AgGaBr2I2 (#1), neutral interstitial He atom (He_i), simulation box of 30 atoms / DFT-HSE06 / computed maximum bandgap in the neighbourhood of the Fermi energy: 3.716 eV / computed occupied-unoccupied gap: 3.716 eV
ordered In0.8Ga0.2As0.2Sb0.8 (#44) / DFT-PBEsol / bulk modulus B: 46 GPa
Zr6GaSb2 (#189) / DFT-r2SCAN / single-crystal elastic constant C33: 157.7 GPa / single-crystal elastic constant C44: 71.59 GPa / Hill-averaged Poisson ratio: 0.274 / polycrystalline longitudinal elastic wave velocity v_l: 5.276 km/s / transverse wave speed c_T in a polycrystalline solid: 2.944 km/s / elastic Debye temperature θ_D: 348.0 K
Cs2WOBr3Cl2 (#42) / AM05 (remark: doubtful: the average over energy may be far from the value at the Fermi level itself, and can even change the other way) / DOS near E_F (about ±0.4 eV): 0.290 states/eV per atom
CrRh (#65), (100)-oriented surface, thickness t = 8.6 Å / mBEEF (remark: doubtful: it includes the strain energy of another functional's geometry) / γ_surf: 2.79 J m⁻²
SrSn2Se3 (#164), (10-10)-oriented surface, thickness t = 11.1 Å / DFT-HSE06 / EA: 4.09 eV
Ag4Al7 (#12) / SevenNet-l3i5 (machine-learned potential) (remark: without LO-TO splitting) / ω_max(Γ): 272 cm-1
LaPd5Ag2 (#139), (100)-oriented surface, thickness t = 4.2 Å / DFT-HSE06 / DOS near E_F (about ±0.2 eV): 0.220 states/eV per atom
Ca2Pd4InSn (#164) / DFT-HSE06 / DOS near E_F (about ±0.2 eV): 0.377 states/eV per atom
Y2SSe2 (#160) / evGW0@r²SCAN / computed band gap: 3.26 eV
In2AlAs2Sb (Cm) / TASK (remark: doubtful) / directionally averaged hole effective mass (harmonic mean): 0.168 m_0
MgYPd5AsP (P4mm) / DFT-r2SCAN / mass density: 8.466 g/cm^3 / avg. NN distance r_NN: 2.558 Å / cell length a: 4.143 Å / lattice constant c: 8.586 Å / average distance from P to its 5 nearest neighbors: 2.347 Å / average distance from As to its 5 nearest neighbors: 2.437 Å
In2Al2PSbAs2 (Cmm2) / HSE12 / effective mass of electrons: 0.14 m_0
arsenopyrite-type iridium pernitride, N-site S (S_N) (site 1 of 2), 1-in-32 replacement / DFT-HSE06 (remark: doubtful: it includes the strain energy of another functional's geometry) / substitutional energy: 0.77 eV
Sr2MgRhO6 (#87) / DFT-HSE06 (remark: not the ground state) / magnetic moment: 0.30 μB per atom
RbCdSbBr2Cl4 (#5) / rSCAN (remark: doubtful: it includes the strain energy of another functional's geometry) / ΔH_f: -1.33 eV/atom
CaNi4O8 (#166), Ni-site Fe (Fe_Ni) (site 1 of 2), 1-in-8 replacement / DFT-r2SCAN / cell length a: 5.681 Å / lattice constant c: 16.67 Å / average distance from the impurity site to the 6 nearest atoms: 1.996 Å / change in cell volume per atom: 0.692 %
Ba2Pd4GaSb3 (#115), neutral vacant Sb site (Va_Sb) (4-fold site), 30-site supercell, all Δμ = 0 relative to the elemental phases / DFT-HSE06 (remark: doubtful: it includes the strain energy of another functional's geometry) / defect formation enthalpy ΔH_f: 2.34 eV
Ta5Nb2 (#139), (101)-oriented surface, thickness t = 9.7 Å / v2-sregTM / work function φ: 3.83 eV
ordered CdS0.5Se0.5 (#156), (11-20)-oriented surface, thickness t = 6.3 Å / DFT-PBEsol / γ_surf: 0.36 J m⁻²
ZrVAt6 (#162), neutral Zr self-interstitial (Zr_i), 24-site supercell, all Δμ = 0 relative to the elemental phases / r²SCAN+rVV10 (remark: doubtful: it includes the strain energy of another functional's geometry) / defect formation enthalpy ΔH_f: 0.81 eV
CaZnSbH (#160), (11-20)-oriented surface, thickness t = 8.6 Å / BLYP+D3(BJ) / computed band gap: 1.34 eV
Ni2AuSe3 (#164), Au-site In (In_Au), 1-in-6 replacement / DFT (LDA) (remark: doubtful: it includes the strain energy of another functional's geometry) / substitutional energy: -1.28 eV
Ba6NiCu (#163), (10-10)-oriented surface, thickness t = 13.2 Å / SevenNet-l3i5 (machine-learned potential) / γ_surf: 0.11 J m⁻²
V5B2C (#140) / DFT-PBEsol / bulk modulus B: 279 GPa
ordered CdS0.4Se0.4Te0.2 (#1), neutral interstitial Cu atom (Cu_i), simulation box of 30 atoms / DFT-HSE06 / computed maximum bandgap in the neighbourhood of the Fermi energy: 1.073 eV / computed occupied-unoccupied gap: 0.000 eV
ordered Zn0.375Cd0.625Se0.125Te0.875 (#25) / DFT-r2SCAN / mass density: 5.650 g/cm^3 / avg. NN distance r_NN: 2.687 Å / cell length a: 4.462 Å / cell parameter along the b axis: 8.969 Å / lattice constant c: 12.71 Å / average distance from Zn to its 4 nearest neighbors: 2.646 Å
AuIn2Sn2Sb (#166), (11-20)-oriented surface, thickness t = 8.1 Å / HSEsol / computed band gap: 0.00 eV
manganese(II) fluorosulfate (MnS2O6F2) (#147), two-dimensional crystal, 3L / r²SCAN+D3(BJ) / magnetic moment: 0.45 μB per atom
ScZnIn2 (Cmcm), (001) surface, 12.4 Å film / DFT (LDA) / work function φ: 4.19 eV
CuTeSe (#198) / BLYP (remark: doubtful: it includes the strain energy of another functional's geometry) / ΔH_f: 0.13 eV/atom
Ti3Pt2NiSi3 (#44) / DFT-HSE06 (remark: doubtful: it includes the strain energy of another functional's geometry) / ΔH_f: -1.00 eV/atom